[the Bethe-Salpeter equation (on r2SCAN's bands)] KScO2 (No. 166): S_1 exciton binding energy (BSE) = 0.917 eV, energy separation from S_1 to the first bright excitonic state = 0.000 meV, splitting between the lowest singlet and the first non-dark singlet = 0.000 meV, total oscillator strength f_tot of the first bright exciton = 1.73 per nm³, lowest bright exciton oscillator strength for optimally polarised light = 2.6 per nm³, exciton singlet–triplet splitting = 176.5 meV
[r2SCAN meta-GGA] barium iron tantalate (Ba2FeTaO6) (No. 123): crystallographic density D_x = 7.50 g/cm^3, energy relative to the most stable decomposition products = 13 meV/atom, cohesion energy = 6.28 eV per atom
[anisotropic Eliashberg theory in r2SCAN] Zr5Pb3Se (No. 193): anisotropic Eliashberg T_c (r2SCAN) = 0.0 K
[r2SCAN meta-GGA] Cu3Al (No. 139): theoretical bandgap = 0.00 eV
[r2SCAN+rVV10] BaGe2Cl6 (No. 147): total magnetic moment per atom = 0.00 μB per atom
[r2SCAN meta-GGA] BaRhBi3 (No. 107): volume = 30.2 Å^3/atom
[r2SCAN, of the electrons alone] RbNaZnTe2 (No. 12): linear birefringence = 0.415, refractive index (RI) = 2.069
[r2SCAN meta-GGA] Sr2HgMoO6 (C2/m): clamped-ion dielectric permittivity ε(∞) = 5.57, lowest Γ-point optical vibrational wavenumber = -40 cm^-1, wavenumber of the highest vibrational mode at the Brillouin zone center with TO–LO splitting = 771 cm^-1
[r2SCAN meta-GGA] RbSrPt2As2 (No. 164): crystallographic density D_x = 7.61 g/cm^3, energy relative to the most stable decomposition products = 77 meV/atom, cohesion energy = 4.09 eV per atom, DOS at the Fermi level = 0.80 per eV per atom
[a calculation of effective masses (r2SCAN on HSE06's structure, without spin-orbit coupling)] zinc silicon arsenide (ZnSiAs2) (No. 112): smallest principal effective mass of holes = 0.24 m_0, effective hole mass m_h* along the direction of largest mass = 0.42 m_0, energy separation between the highest and second-highest valence bands at the VBM k-point = 0.18 eV, minimum energy separation to the next conduction band for states near the CBM = 0.90 eV, closest approach in energy of the top valence band to the next lower band around the VBM = 0.12 eV, splitting between the spin-up and spin-down conduction band minima = 0.00 eV
[r2SCAN+rVV10] HgCl2·H2O (No. 4): volume = 17.4 Å^3/atom
[r2SCAN meta-GGA] defect chalcopyrite CdAl2S4 (I-4): constant-volume dP/dT at 300 K calculated with the r2SCAN functional = 0.85 MPa/K, adiabatic-to-isothermal elastic relaxation strength at 300 K with the r2SCAN meta-GGA = 3.22 parts per thousand